Calculated properties

Task: estimate the PBEsol on HSE06 geometries result for Pt_Ge in Ge (at the measured lattice, charge +1, spin 1/2, about C3v symmetry, nucleus: Ge with 1 Pt at 2.41 Å and 3 Ge at 2.44 to 2.48 Å, 2.41 Å from the atom with the most spin, mean of 3 alike) (remark: sensitive to the k-mesh; rough, as it's sensitive to the k-mesh; the isotropic part lacks core polarization).
Answer: isotropic ⁷³Ge hyperfine constant -4.26 MHz and ⁷³Ge axial hyperfine parameter b (defined by A∥ = a + 2b) -1.08 MHz